{"compound": "Fr6Se2IBr", "space_group": "P-6m2, #187", "system": "+1% biaxial strain parallel to (0001)", "method": "DD-r2SCANH", "theoretical band gap [eV]": 3.20}
{"compound": "Al7As6Sb", "space_group": "R3m, #160", "method": "LDA", "remark": "doubtful: it includes the strain energy of another functional's geometry", "energy of formation [eV/atom]": -0.43}
{"compound": "MgLaAu2Zn2", "space_group": "P-3m1, #164", "method": "vdW-DF-C09", "density of states within about 0.2 eV of the Fermi level [states/eV per atom]": 0.556}
{"compound": "Hg2Tl4Cl3F", "space_group": "C222, #21", "method": "PET-MAD-S 1.6 (machine-learned potential)", "remark": "doubtful: the cell and its end members may not have kept one structure", "energy of mixing from HgTl2F2 and HgTl2Cl2 in the I4/mmm structure [meV/atom]": 26.32}
{"compound": "Cd2BeSeTe2", "space_group": "Imm2, #44", "method": "PET-OMAD-S (machine-learned potential)", "energy of formation [eV/atom]": -0.39}
{"compound": "B1 CaPo", "method": "PET-MAD-S 1.6 (machine-learned potential)", "volume [Å³/atom]": 34.6}
{"compound": "AgCd2InS4", "space_group": "I-42m, #121", "system": "under 1.5 GPa", "method": "PBE0", "theoretical band gap [eV]": 2.47}
{"compound": "TiSi2-type RuAl2", "system": "under 3 GPa", "method": "r2SCAN", "remark": "without LO-TO splitting", "top optical phonon [cm-1]": 486}
{"compound": "AuCuGa2Se4", "space_group": "I-42m, #121", "method": "SOGGA", "elastic constant C44 [GPa]": 28.86, "highest zone-centre vibration of the computed cell [cm⁻¹]": 253.4, "Poisson's ratio (Hill average)": 0.362, "longitudinal speed of sound in a polycrystal [km/s]": 3.891, "transverse speed of sound in a polycrystal [km/s]": 1.812, "elastic Debye temperature [K]": 215.0}
{"compound": "BaCoIn3", "space_group": "Pm-3m", "method": "r2SCAN", "Drude plasma energy (mean over directions) [eV]": 2.057, "resistivity times mean free path, ρλ (mean over directions) [10⁻¹⁶ Ω m²]": 38.78}
{"compound": "LiCd2AlSe4", "space_group": "I-4", "method": "PBEsol", "lowest optical phonon at the zone centre (negative if imaginary) [cm⁻¹]": 48.81, "mean electronic relative permittivity": 6.187, "long-wavelength refractive index (mean over directions)": 2.487, "birefringence (extraordinary less ordinary index)": -0.036}
{"compound": "GeC", "space_group": "P-6m2, #187", "system": "-3% biaxial strain in (0001), no Poisson relaxation", "method": "PBEsol", "remark": "without LO-TO splitting", "top optical phonon [cm-1]": 977}
{"compound": "RbMgAgTe2", "space_group": "I-4m2, #119", "system": "+1% axial strain in the [001] direction", "method": "PBEsol", "energy relative to the unstrained cell [meV/atom]": 0.289, "uniaxial stress, positive in tension [GPa]": 0.299}
{"compound": "ZnTe", "space_group": "F-43m, #216", "system": "-1.6% axial strain in the [111] direction", "method": "PET-MAD-S 1.6 (machine-learned potential)", "energy relative to the unstrained cell [meV/atom]": 1.722, "uniaxial stress, positive in tension [GPa]": -1.240}
{"compound": "Cs2K2BeAs2", "space_group": "R-3m, #166", "method": "PBEsol", "hole mass (harmonic mean over directions) [m_e]": 1.398, "shear modulus (Hill average) [GPa]": 5.07, "Young's modulus (Hill average) [GPa]": 13.70, "elastic constant C11 [GPa]": 25.40, "elastic constant C12 [GPa]": 10.16, "elastic constant C13 [GPa]": 8.30}
{"compound": "InScTi2Ag2", "space_group": "I4mm, #107", "method": "PBEsol", "energy of formation [eV/atom]": -0.10}